Calculated properties

Calculations on the (111) surface of Mn3Pt (space group Pm-3m) (6.2 Å film) with HSE06 (remark: doubtful) yield a magnetic moment of 3.1 μ_B/atom.

Calculations on the neutral Te vacancy (VTe) in a sheet of LaTe2S (32-atom supercell) with PBEsol (remark: doubtful) yield an E_vac − EF of 4.9 eV.

Calculations on N substituting for O (site 2 of 3) in KLaTi2O6 (space group Imm2) (1 in 24) with r²SCAN yield a lattice parameter along the a axis of 5.513 Å, a lattice constant b of 7.829 Å, a cell length c of 5.543 Å, a mean distance between the dopant and its 2 nearest neighbours of 2.012 Å and a relative variation of the volume per atom of 0.512 %.

Calculations on the neutral O vacancy (VO) in Ba5Bi2O2 (space group P4/mmm) (36-atom supercell) with DD-r2SCANH yield a largest local spin magnetic moment μ_spin of 0.024 Bohr magnetons.